Calculated properties

formula & system & method & remark & ΔE$_{TS}$ relative to a lone neutral passivated DB and NH$_{3}$ gas [eV] \\
\hline
a Ge dangling bond (backed by three Ge) near the interface of GeO2 on Ge(001) & 0.9 Å into the Ge from interface 1, total charge 0, reaction: Ge-H + NH3 → Ge-NH2 + H2 & RPBE & one path at one site in one model; a route with other bond changes is lower; an end point may not be fully relaxed; not checked against measurements & 3.03 \\